Simulation summary

We ran r2SCAN meta-GGA on CaVO3F (#129) and found that its total magnetic moment per atom is 0.00 μB per atom.
When Cr4SeS5 (C2) is calculated with r²SCAN+rVV10 (remark: the magnetic order is undecided), the total magnetic moment per atom is 0.60 μB per atom.
We ran r²SCAN+rVV10 on ZrSeF2 (#139) and found that its total magnetic moment per atom is 0.00 μB per atom.
When Sc2CrMoN5 (#14) is calculated with r2SCAN meta-GGA, the total magnetic moment per atom is 0.00 μB per atom.
We ran r²SCAN+U on DyNiPtO4 (#1) (remark: 4f moments left out) and found that its total magnetic moment per atom is 0.03 μB per atom.
We ran DFT (PBEsol) on K2Cd2OTe2 (#139) and found that its total magnetic moment per atom is 0.00 μB per atom.
When SrNi2C2 (#65) is calculated with r2SCAN meta-GGA, the total magnetic moment per atom is 0.00 μB per atom.
When BaTi4Cu2 (#65) is calculated with r2SCAN meta-GGA (remark: the magnetic order is undecided), the total magnetic moment per atom is 0.03 μB per atom.
We ran r2SCAN meta-GGA on Sc3ZrO (#8) and found that its total magnetic moment per atom is 0.00 μB per atom.
When gamma-CuBr is calculated with r2SCAN meta-GGA, the total magnetic moment per atom is 0.00 μB per atom.
When FeGeTe3 (Cc) is calculated with r²SCAN+rVV10, the total magnetic moment per atom is 0.00 μB per atom.
When Mo3Fe (#223) is calculated with r2SCAN meta-GGA, the total magnetic moment per atom is 0.00 μB per atom.
We ran r2SCAN meta-GGA on Sc3O5 (#14) (remark: the magnetic order is undecided) and found that its total magnetic moment per atom is 0.06 μB per atom.
When Rb2GeIr3O12 (#166) is calculated with r2SCAN meta-GGA, the total magnetic moment per atom is 0.00 μB per atom.
When CuMgO2 (C2/m) is calculated with r2SCAN meta-GGA, the total magnetic moment per atom is 0.00 μB per atom.
We ran r2SCAN meta-GGA on Al2Ge3N4 (#36) and found that its total magnetic moment per atom is 0.00 μB per atom.
We ran r²SCAN+U on CuMnTeO4F2 (Pna21) and found that its total magnetic moment per atom is 0.44 μB per atom.
We ran r²SCAN+U+rVV10 on Sn2Sb2O6(C2O4) (#12) and found that its total magnetic moment per atom is 0.00 μB per atom.
When LuCuO3 (#36) is calculated with r²SCAN+U, the total magnetic moment per atom is 0.00 μB per atom.
When Mn3CoSb5 (Cmc21) is calculated with r²SCAN+rVV10, the total magnetic moment per atom is 1.13 μB per atom.
We ran r2SCAN meta-GGA on NiCu7 (Fm-3m) and found that its total magnetic moment per atom is 0.00 μB per atom.
When VO2F (#144) is calculated with r2SCAN meta-GGA, the total magnetic moment per atom is 0.00 μB per atom.
We ran r²SCAN+rVV10 on La2TiWS6 (#2) and found that its total magnetic moment per atom is 0.00 μB per atom.
We ran HSE06 hybrid DFT on VBO4 (#141) and found that its total magnetic moment per atom is 0.00 μB per atom.
When antiperovskite Co3SnC (#221) is calculated with DFT (PBEsol), the total magnetic moment per atom is 0.29 μB per atom.
We ran r²SCAN+rVV10 on InSn3Sb (#166) and found that its total magnetic moment per atom is 0.00 μB per atom.
We ran r2SCAN meta-GGA on YNiSi (#187) and found that its total magnetic moment per atom is 0.00 μB per atom.
When Co2CrOsO6 (#148) is calculated with r²SCAN+U, the total magnetic moment per atom is 0.60 μB per atom.
When Li12MnO7 (#5) is calculated with r²SCAN+U, the total magnetic moment per atom is 0.00 μB per atom.
We ran r2SCAN meta-GGA on ordered P2Se0.75S4.25 (#5) and found that its total magnetic moment per atom is 0.00 μB per atom.
We ran r²SCAN+rVV10 on Y2SnSe4 (#25) and found that its total magnetic moment per atom is 0.00 μB per atom.
We ran DFT (PBEsol) on ZrNbMn4 (#216) and found that its total magnetic moment per atom is 0.47 μB per atom.